According to the Boltzmann equation for a metal (on r2SCAN's electron-phonon coupling, with PBEsol's spin-orbit correction), AsSe<sub>4</sub>Te (C2/m) has a r2SCAN electron mean free path at room temperature, including any spin-orbit correction of 3.5 nm, a resistivity due to phonon scattering at room temperature, calculated with the r2SCAN functional and any correction for spin-orbit interaction of 81.92 μΩ cm, an electrical resistivity of a square nanowire 8 nm wide at room temperature (r2SCAN, with any SOC correction) of 88.3 μΩ cm, a Drude momentum relaxation time of electrons at room temperature in r2SCAN, with any spin-orbit coupling correction included of 6.8 fs, a ratio of the largest to the smallest principal resistivity of 2.10 and a phonon-limited resistivity along the most conductive direction at room temperature of 65.89 μΩ cm. According to an optimally tuned hybrid (PBE-based), GeSiC2 (Pmc21) has a tuned SR EXX fraction of 22.5 % and a ⟨r²⟩ − ⟨r⟩² of the Wannier function used for tuning of 2.27 Å². According to r2SCAN+rVV10, CsTlIn2O4 (I-4) has a net spin moment of 0.00 μB per atom. According to r²SCAN, a (001)-oriented surface of Ba<sub>2</sub>O<sub>4</sub>Ta (I4/mmm) has a surface energy γ of 0.39 J m-2. At the Ziman's formula (on r2SCAN's electron-phonon coupling, with PBEsol's spin-orbit correction) level, IrPd<sub>2</sub>Th (P4/mmm) (spin-orbit: if heavy) shows a temperature coefficient of the phonon-limited resistivity at room temperature (r2SCAN, with any spin-orbit correction) of 0.345 % per K. According to r2SCAN+rVV10, Ga<sub>4</sub>NiSi<sub>27</sub>Sr<sub>16</sub> (P-6m2) (wavelength: 633, thickness: 10) has a minimum principal-axis plasma energy ħω_p,min of 2.13 eV, a ratio of the two largest principal plasma energies (smaller/larger) of 1, a reflectance at 633 nm of 38 %, a plasmonic figure of merit −ε′/ε″ at 633 nm of 0.02, a perceptual lightness L* of 67 and an a* (CIE 1976 L*a*b*) of -1. According to r2SCAN+rVV10, a (10-1)-oriented surface of Br<sub>7</sub>Ge<sub>2</sub>Rb<sub>3</sub> (P2<sub>1</sub>/c) has a surface energy γ of 0.23 J m-2. At the r²SCAN level, K3Na3MgMn12Ga4As12Te4 (P-3m1) shows an E(lowest non-FM order) − E(FM) of -278 meV per magnetic atom. At the HSE level, BaCsP (Pnma) shows a calculated band gap E<sub>g</sub> of 1.97 eV. According to r²SCAN, a (100)-oriented surface of Cu<sub>2</sub>Ga<sub>8</sub>Sr (I4/mmm) has a surface energy γ of 0.84 J m-2. At the r²SCAN level, MgTe (R-3m) shows a bulk elastic modulus of 50 GPa. According to r²SCAN, As<sub>2</sub>Be<sub>3</sub>SiTe<sub>2</sub> (Cmm2) has a bulk elastic modulus of 70 GPa.